Computed values

When L21 CuAuZn2 is calculated with RPBE (remark: doubtful: the cell and its end members may not have kept one structure), the mixing energy relative to CuZn and AuZn in the Pm-3m structure is 1.583 meV/atom.